{"formula": "amorphous InGaZnO4 of low density (4.75 g/cm³)", "case": "H atom (of a hydroxyl; nearest O at 0.967 and 2.73 Å; its O has Ga at 1.92 Å (which has 4 O), Ga at 1.96 Å (4 O)) at an O vacancy holding two H (charge +2; as one H on metal and a hydroxyl; the missing O was bonded to 2 In and 1 Ga; nearest metals Ga at 1.7 Å, In at 2.0 Å, In at 2.4 Å, Ga at 3.3 Å and Zn at 3.8 Å)", "xc": "DFT (r2SCAN)", "remark": "such values missed their lab check, which had only other elements; a learned potential made the glass", "²H quadrupole coupling constant C_Q [MHz]": 0.297, "quadrupole asymmetry parameter η": 0.10}